Simulation summary

## β-SiC, Rh_C center, charge +1, no free-carrier scattering, 1e20 defects/cm³
r2SCAN + T-matrix and Boltzmann transport results
remark: this method missed its lab check on dopants that give free carriers; may not be converged in the phonon mesh
lattice thermal conductivity at 300 K with defect scattering from the mass difference only: 206 W/m-K